Within HSE03, the sodium silver selenide Na3Ag5Se4 (P-43m, no. 215) (remark: doubtful: it includes the strain energy of another functional's geometry) is found to have an energy relative to the composition-weighted average of Na2Se and Ag2Se in their Fm-3m forms of -13.72 meV atom⁻¹.
In substituting for Mo in a sheet of WMoS4 (under +1% of biaxial strain in its plane, 25% In) was studied in DFT (PBE) (remark: doubtful), where its net μ_spin per cell equals 0.948 μB.